Calculated properties

We ran r2SCAN+rVV10 on a rearranged form of amorphous HfO2 with F, after replacing 0.8 O per nm² by 2 F each (1.20 nm² cell) (remark: from a provisional projection; one patch of a glass that a learned potential made) and found that its mean ICOHP per F–Hf bond for added F coordinated to 2 Hf and lying more than 0.6 Å below at least one of them is -3.83 eV and its average order of the F–Hf bonds as given by ICOBI for introduced fluorine (coordinated by 2 Hf, at least one exceeding its height by more than 0.6 Å) is 0.41.